At the r²SCAN+rVV10 with HSE06 band edges level, P63/mmc NbSe2(0001) on C2/c Y2SiO5(10-1) (remark: this method failed a lab check: a barrier's change between two metals on one substrate) shows an electron barrier of 4.74 eV and a hole barrier of 1.82 eV.